Simulation summary

formula; space group; theory; total energy with respect to the R-3 structure [meV atom⁻¹]
LiNbO3-type ZnGeO3; R3c; r2SCAN; 63.61
Sr2LaNbO6; I4/m; r2SCAN+D3(BJ); 26.23